| Formula | Space group | Case | Method | Remark | Mean electron effective mass [m_e] | observed |
|---|---|---|---|---|---|---|
| inverse spinel magnesium gallate | Imma, no. 74 | -0.8% uniaxial strain along [010] | PBE | - | 0.25 | - |
| alpha-silicon nitride | - | +0.8% biaxial strain in the (0001) plane | GFN1-xTB (tight binding) | - | 0.86 | Si3N4 (amorphous): electron mass 0.5 m_e (film, approximate value) |
| ScPbAsBr2 | P-6m2, no. 187 | - | r2SCAN+rVV10 | doubtful | 0.39 | - |
| ordered Cd0.5Zn0.5SnO2 | Imm2, no. 44 | - | rev-vdW-DF2 | - | 0.92 | - |
| ordered WSe1.5Te0.5 | - | two-dimensional crystal, +1.6% biaxial strain in its plane | LDA | - | 0.28 | - |
| ordered Hf0.5Zr0.25Ti0.25S2 | P-42m, no. 111 | at 5 GPa | RPBE | doubtful | 0.54 | - |
| ordered Mg0.75Zn0.25Te | Cmmm, no. 65 | +3% uniaxial strain along [001], other dimensions held | PBEsol | doubtful: the gap is so narrow that the bands may be inverted | 0.48 | - |
| GaAl6Sb7 | I-4m2, no. 119 | +1% biaxial strain in the (001) plane | PBE | - | 0.15 | - |
| NaTaN2 | R-3m | on the lattice of CuTaN2 | PBEsol | - | 0.76 | - |
| Ga2AlP2Sb | Imm2, no. 44 | -1.5% biaxial strain in the (001) plane | PBEsol | doubtful | 0.16 | - |
| Sr2HfTiO6 | P4/mcc | - | PBE | doubtful | 0.88 | - |
| W2MoO9 | Cmmm, no. 65 | - | TPSS | doubtful: the gap is so narrow that the bands may be inverted | 0.22 | - |
| InGaO3 | R-3, no. 148 | at 8 GPa | GLLB-SC | - | 0.26 | - |
| ordered AlP0.2As0.8 | R3m, no. 160 | -1% biaxial strain in the (0001) plane | revTPSS | - | 0.31 | - |
| ordered Al0.8Ga0.2P0.8Sb0.2 | Cm, no. 8 | -1.5% biaxial strain in the (001) plane | PBE | - | 0.36 | - |
| ordered Sn0.5Ge0.5N | Ima2, no. 46 | -2.25% biaxial strain in the (001) plane, other dimensions held | r2SCAN | - | 0.26 | - |